formula, symmetry, functional, result
Be6BCl3F12, R3m, hybrid DFT (HSE06), calculated band gap 6.49 eV
Pr5Th3N8, R-3m, DFT (r2SCAN), shear modulus 93 GPa; Young's modulus 233 GPa